Q: What does r2SCAN+D4 give for monoclinic I2NbS (space group C2)?
A: The D_calc is 4.88 g/cm3 and the energy above the lowest-energy combination of other phases is 132 meV per atom.

Task: estimate the r2SCAN result for the (3-1-21) surface of PKU-5 (Al4B6O15).
Answer: γ_surf 1.05 J/m2

Task: estimate the r2SCAN result for cubic Ir6RuTi (space group Fm-3m).
Answer: E_form -0.42 eV atom⁻¹

Q: What does r2SCAN give for trigonal C3Ca2MgO9 (space group P31c)?
A: The r2SCAN-BTE κ_l ∥ a at 300 K is 2.10 W m⁻¹ K⁻¹, the lattice thermal conductivity along the b axis at 300 K (BTE, r2SCAN) is 2.10 W m⁻¹ K⁻¹, the lattice thermal conductivity κ_L in the c direction at 300 K from the phonon BTE with the r2SCAN functional is 2.20 W m⁻¹ K⁻¹, the phonon MFP at 50% of cumulative κ_L at 300 K from the Boltzmann transport equation with r2SCAN is 6.7 nm, the lattice contribution to the thermal conductivity at 300 K (directional average, single isotope per element, r2SCAN + BTE) is 2.14 W m⁻¹ K⁻¹ and the relative weight of four-phonon processes in the scattering of heat-conducting phonons at 300 K (r2SCAN Boltzmann transport) is 35.0 %.

Task: estimate the PBE0 result for cubic strontium pyrotantalate (space group Fd-3m).
Answer: calculated band gap 3.87 eV
Experiment gives Sr2Ta2O7 (Cmcm) a band gap of 4.6 eV (powder).

Q: What does r2SCAN give for cubic GeMgPt (space group F-43m)?
A: The rigidity modulus is 30 GPa and the elastic modulus (E) is 82 GPa.

Q: What does r2SCAN give for tetragonal Mg3Mo5Rh4 (space group P4/mmm)?
A: The mean atomic volume is 15.1 A^3/atom.

Task: estimate the r2SCAN with the coupling to phonons result for Tm2ReAl3 (space group P63/mmc).
Answer: γ (r2SCAN) 8.11 mJ/(mol K²)

Task: estimate the r2SCAN+rVV10 result for KSrTiTaO6 (space group P4mm).
Answer: net magnetic moment μ 0.00 μ_B/atom

Task: estimate the r2SCANh, of the electrons alone, at long wavelengths result for trigonal LaNb7O19 (space group P321).
Answer: Δn 0.038 and optical refractive index 2.327

Q: What does perturbation theory (r2SCAN) give for NaInSb3As (space group Pnma) (temperature: 600, bands: hse06, carriers: electrons, doping: 19)?
A: The ε_∞ (AMSET input) is 12.4.

Task: estimate the a learned potential, on a structure that the potential relaxed and DFT didn't result for MgHgSe4 (space group R-3).
Answer: equilibrium volume V_0 from ML force field relaxation only (no DFT relaxation) 23.23 A^3/atom, MLFF formation energy E_form of the MLFF-optimised structure without DFT re-optimisation -0.563 eV atom⁻¹ and ML-potential decomposition energy (negative if stable, structure relaxed by the potential and not by DFT) 57 meV per atom

Task: estimate the strained cells' stresses (r2SCAN) result for trigonal BaBiMg2Sb (space group P3m1) (temperature: 300, bands: hse06, carriers: electrons, doping: 19).
Answer: input longitudinal modulus for the AMSET calculation 72 GPa

Q: What does r2SCAN give for the (210) surface of GaAl3N4 (space group P-43m)?
A: The γ_surf is 3.45 J/m2.

Q: What does r2SCAN give for orthorhombic AlBCaS4 (space group Ama2)?
A: The mean atomic volume is 19.9 A^3/atom.

Task: estimate the r2SCAN result for hexagonal B8HgTi5 (space group P-6m2).
Answer: D_calc 6.25 g/cm3, energy above the lowest-energy combination of other phases 7 meV per atom, cohesive energy E_c 6.21 eV atom⁻¹ and DOS at E_F 0.16 per eV per atom

Task: estimate the r2SCAN result for tetragonal O8Ra2Si2Zr (space group P4bm) (temperature: 300).
Answer: lattice thermal conductivity κ_L in the c direction at 300 K from the phonon BTE with the r2SCAN functional 0.57 W m⁻¹ K⁻¹

Q: What does r2SCAN give for cubic LaSb4Y3 (space group Pm-3m)?
A: The bulk modulus K is 61 GPa.

Q: What does r2SCAN give for hexagonal B4NbTi (space group P6/mmm)?
A: The phonon-limited resistivity at 300 K along the most conductive direction (r2SCAN) is 5.77 μΩ cm, the ratio of the largest to the smallest principal resistivity calculated with r2SCAN is 1.06, the electrical resistivity due to phonon scattering at 77 K, calculated with Ziman's formula and the r2SCAN functional is 0.27 μΩ cm, the temperature coefficient of the phonon-limited resistivity at 300 K in r2SCAN is 0.504 % per K, the Drude relaxation time at 300 K (r2SCAN) is 18.0 fs and the ħω_p (r²SCAN) is 6.79 eV.

Task: estimate the PBEsol result for Hf3TiN4 (space group Pm-3m).
Answer: E_form -1.86 eV atom⁻¹

Q: What does r2SCAN+rVV10 give for cubic CdIn5O8 (space group F-43m)?
A: The bulk modulus K is 151 GPa.

Q: What does PBE0, of the electrons alone, at long wavelengths give for CaF2 (space group Fm-3m)?
A: The Δn is 0.000 and the optical refractive index is 1.451.
When it is measured, the refractive index is 1.4338 (cubic, single crystal, at 589 nm, 298 K). When CaF2 (Fm-3m) is measured, the size of the birefringence is 0.0025 (evaporated film, from columnar microstructure, optic axis normal to film).

Q: What does HSE06 give for trigonal Ge8O2Sr (space group P-3m1)?
A: The net magnetic moment μ is 0.00 μ_B/atom.

Task: estimate the Meep, on r2SCAN with the gap of HSE06 result for Pb2Rh2O7 (space group Fd-3m) (gap: HSE06, wavelength: 248, period: 100, width: 30, height: 150).
Answer: wire grid polarizer contrast ratio at 248 nm 19.4 dB and pass-axis transmittance of the wire grid at 248 nm 46 %

Task: estimate the r2SCAN result for the (10-1) surface of Mg2RhSi2 (space group C2/m).
Answer: work function 4.18 eV

Q: What does r2SCAN+U give for tetragonal Cu2LiO4V (space group I-42m)?
A: The calculated band gap is 1.67 eV.

Q: What does r2SCAN give for monoclinic CuGd2O6Ti (space group P2_1/m)?
A: The mean atomic volume is 11.6 A^3/atom.

Task: estimate the r2SCAN result for tetragonal CoIn2Zn (space group P4_2/mnm).
Answer: D_calc 7.89 g/cm3, energy above the lowest-energy combination of other phases 8 meV per atom and cohesive energy E_c 2.77 eV atom⁻¹

Task: estimate the PBE0 result for monoclinic F2O3Ti2 (space group C2/c).
Answer: E_form -3.34 eV atom⁻¹

Q: What does r2SCANh give for trigonal MoO6TiZn (space group P3)?
A: The high-frequency dielectric constant is 5.06, the lowest zone-centre optical mode frequency is 144 cm-1 and the top of the phonon spectrum at Γ with the LO–TO correction applied is 868 cm-1.

Task: estimate the r2SCAN result for monoclinic Al2Ba3O8Th (space group P2_1).
Answer: D_calc 6.32 g/cm3, energy above the lowest-energy combination of other phases 5 meV per atom and cohesive energy E_c 6.36 eV atom⁻¹

Q: What does HSE06 give for triclinic FeHg3O6 (space group P-1)?
A: The calculated smallest direct gap is 2.17 eV and the calculated E_g (with SOC) is 2.10 eV.